Computed values

## ThCr2Si2-type SrCo2Si2 in I4/mmm, (103) surface, no spin
GGA-PBEsol results
surface formation energy: 1.4 J m⁻²

## RuGe<sub>2</sub> in C2/m
HSE results
calculated lowest direct bandgap: 0.43 eV

## Au<sub>9</sub>Ti<sub>24</sub>N<sub>16</sub> (001) surface in Cm
r²SCAN results
r2SCAN-calculated energy of nondissociative adsorption of H<sub>2</sub>O: -0.28 eV

## As<sub>2</sub>O<sub>5</sub> (100) surface in C2/c
r²SCAN+rVV10 results
surface formation energy: 0.9 J m⁻²

## Fe<sub>5</sub>AlSi<sub>4</sub> in P4/mmm, C interstitial (C<sub>i</sub>)
r²SCAN results
E<sub>b</sub> of one added C atom: -2.47 eV
effective volume of one added carbon atom: 8.7 Å³
total magnetic moment of the cell with one extra C atom relative to the pristine cell: 0.00 Bohr magnetons

## TaMoS<sub>3</sub> (100) surface in P2<sub>1</sub>/m, sites: 1
RPA, on RPBE's structures results
H adsorption energy (RPA): -1.05 eV

## BiPd<sub>2</sub>Te<sub>2</sub> in P6<sub>3</sub>/mmc
r²SCAN results
formation enthalpy: -0.3 eV per atom

## Hf3Al3N in Fd-3m
r²SCAN results
Wulff shape elongation: 1
degree of flatness of the equilibrium particle shape: 1
Wulff-averaged surface energy: 1.90 J m⁻²
formation energy E<sub>f</sub> of 5 nm NPs: -0.640 eV per atom
degree of sphericity of the equilibrium crystal habit: 0.98